Task: estimate the DD-r2SCAN result for Mn on Ga's site next to a vacancy of N in wurtzite GaN in P63mc (net spin 4 μB at charge +3 and 3 μB at charge +2) (remark: a lower electronic state was found; such values missed their lab check).
Answer: lattice relaxation energy in charge state +3, starting from the relaxed structure of charge state +2 0.80 eV, mean number of phonons emitted (Huang–Rhys factor) on relaxing in charge state +3 from the charge +2 geometry 35, effective phonon energy at charge +3, +3/+2 configuration coordinate 20 meV, lattice relaxation energy in charge state +2, starting from the relaxed structure of charge state +3 0.82 eV, mean number of phonons emitted (Huang–Rhys factor) on relaxing in charge state +2 from the charge +3 geometry 33 and effective phonon energy at charge +2, +3/+2 configuration coordinate 21 meV